First-principles data

Crystal, Symmetry, Theory, Crystal density [g/cc], Average nearest-neighbor distance [Å], Cell length a [Å], Lattice constant c [Å], Mean distance between the cadmium site and the 12 closest atoms [Å]
Ti4Ag3AuCd8, I4/mmm, PBEsol, 9.100, 2.910, 8.336, 8.461, 2.963